Simulation summary

| compound | case | method | remark | vertical level above valence band of amorphous InGaZn4O7 (charge +4 to +5) [eV] | relaxation energy after the vertical transition (charge +4 to +5) [eV] | mass-weighted displacement ΔQ between the charge states (+5/+4) [amu^½ Å] |
|---|---|---|---|---|---|---|
| N substituting for O near the a-Al2O3/a-InGaZn4O7 interface | site with 1 Al, 2 Ga and 1 Zn neighbors in amorphous InGaZn4O7, 1.0 Å away from interface 1 | hybrid DFT (HSE06) | one site in one model; a metastable level; a nearby site is lower; a lower state of another sort isn't counted; includes a wider rearrangement of the stack; not converged with the cell's size; an unsure charge correction; this method missed its lab check; includes rebonding | -0.32 | 1.52 | 5.8 |